Computed values

Task: estimate the PET-OMat-S (machine-learned potential) result for Hf3Fe4In in #12.
Answer: mean atomic volume 15.2 Å³ per atom

Task: estimate the DFT (LDA) result for a Pb-for-Al substitution in AlBiS2 in #12 (on 1 of 8 sublattice sites) (remark: doubtful).
Answer: DOS within ~0.4 eV of E_F 0.143 states/eV per atom